sulfur–iridium neutral-atom pair in isolation, state: lowest found, energy reference: free atoms by scalar-relativistic LDA (remark: not checked against measurements) => interaction energy ΔE_int at 0.3 Å 7205.8 eV, interaction energy ΔE_int at 0.35 Å 4828.2 eV, interaction energy ΔE_int at 0.4 Å 3343.7 eV, interaction energy ΔE_int at 0.45 Å 2360.6 eV, interaction energy ΔE_int at 0.5 Å 1698.4 eV, interaction energy ΔE_int at 0.6 Å 936.6 eV
magnesium–chlorine neutral-atom pair in isolation, state: lowest found, energy reference: free atoms by scalar-relativistic r2SCAN (remark: not checked against measurements) => interaction energy ΔE_int at 0.125 Å 10366.9 eV, interaction energy ΔE_int at 0.15 Å 7612.4 eV, interaction energy ΔE_int at 0.2 Å 4440.4 eV, interaction energy ΔE_int at 0.25 Å 2790.0 eV, interaction energy ΔE_int at 0.3 Å 1871.4 eV, interaction energy ΔE_int at 0.35 Å 1331.2 eV